DFT results

Formula; Symmetry; Functional; Bulk modulus B [GPa]
GaAuNa; P-62m, No. 189; r²SCAN; 58
GaCoTi; P-62m, No. 189; PBE; 156